At the PBEsol on HSE06 geometries level, a Si vacancy complexed with a B atom occupying a Si lattice site in zinc-blende SiC (3C polytype, charge -1, spin 1, about Cs symmetry, nucleus: Si with 4 C at 1.84 to 1.90 Å, 3.73 Å from the atom with the most spin, mean of 2 alike) (remark: the ground state is unsure; may be spin-contaminated; the isotropic part lacks core polarization) shows a ²⁹Si isotropic hf coupling (Axx + Ayy + Azz)/3 of 9.69 MHz and a ²⁹Si dipolar hyperfine coupling T (A∥ = a_iso + 2T) of 0.21 MHz.